Computed values

Q: What does PBE+D3(BJ) give for Sn₃SSe₅ (P3m1)?
A: The volume per atom is 25.1 Å^3/atom.

Q: What does rSCAN give for NiCoW₂ (P4/mmm) (remark: not the ground state; doubtful)?
A: The enthalpy of formation is 0.27 eV atom⁻¹.

Q: What does DFT-PBE give for Ag₂SeS (R3̄m)?
A: The enthalpy of formation is 0.03 eV atom⁻¹.

Task: estimate the DFT-PBEsol result for Hf₅SiN₈ (F4̄3m).
Answer: volume per atom 12.2 Å^3/atom